Calculated properties

## perovskite-structured CaZrO3, (110) film at 0% biaxial strain, space group P-1, pseudocubic axes a ≤ b
LDA results
remark: the same calculation in r2SCAN+rVV10 missed its lab check; r2SCAN+rVV10 missed a lab check of how strain shifts anatase's soft mode
wavenumber of the soft transverse optical phonon polarised along a: 76 cm^-1
soft TO mode frequency for E ∥ b: 175 cm^-1
frequency of the soft mode polarized along c: 175 cm^-1
relative weight of the soft mode in the phonon part of the permittivity (E ∥ a): 0.70
soft-mode fraction of the ionic dielectric constant along b: 0.13
proportion of the ionic dielectric response along c arising from the soft phonon: 0.11